First-principles data

MgHg2ZnTe4 in R3m, R3m ordering, 10% unlike pairs by PBEsol -> total energy with respect to the R3m configuration with 40% unlike-atom pairs -2.612 meV per atom
Ga2AlB2As5 in R3m, R3m ordering, 20% unlike pairs by r2SCAN -> total energy with respect to the R3m configuration with 40% unlike-atom pairs 5.601 meV per atom
BaSrLa2N2O2 in R3m, R3m ordering, 20% unlike pairs by optB88-vdW (remark: doubtful: it includes the strain energy of another functional's geometry) -> total energy with respect to the R3m configuration with 40% unlike-atom pairs 0.820 meV per atom
ordered GeSe0.5Te0.5 in Cm by HSEsol (remark: doubtful: it includes the strain energy of another functional's geometry) -> total energy with respect to the R3m configuration with 40% unlike-atom pairs 17.46 meV per atom
InBiSe2 in Pm by r2SCAN+SOC (remark: doubtful: it includes the strain energy of another functional's geometry) -> total energy with respect to the R3m configuration with 40% unlike-atom pairs 19.80 meV per atom
NaBiS2 in R3m, R3m ordering, 55% unlike pairs by r2SCAN -> total energy with respect to the R3m configuration with 40% unlike-atom pairs 20.75 meV per atom
ZrTeFI in P1 by r2SCAN+D3(BJ)-ATM+SOC (remark: doubtful: it includes the strain energy of another functional's geometry) -> total energy with respect to the R3m configuration with 40% unlike-atom pairs 11.71 meV per atom